Calculated properties

CdPb$_3$S$_5$Sn (R3m) was studied in PBEsol (remark: doubtful: the gap is so narrow that the bands may be inverted), where its direction-averaged hole mass m$_h$ (harmonic mean) equals 0.203 m0.
Na2HgSiS3Te (Cm) was studied in PBEsol, where its direction-averaged hole mass m$_h$ (harmonic mean) equals 0.931 m0, its polycrystalline shear modulus in the Voigt-Reuss-Hill approximation equals 11.08 GPa, its isotropic Young's modulus in the Voigt–Reuss–Hill (VRH) scheme equals 29.74 GPa, its ν$_{VRH}$ equals 0.342 and its polycrystalline longitudinal sound velocity equals 3.330 km s⁻¹.
KNaLiSb (R3m) was studied in TASK (remark: doubtful), where its direction-averaged hole mass m$_h$ (harmonic mean) equals 0.626 m0.
Within SCAN+rVV10, Bi$_2$MgO$_6$Zr (R$\bar{3}$) (remark: doubtful) is found to have a direction-averaged hole mass m$_h$ (harmonic mean) of 1.629 m0.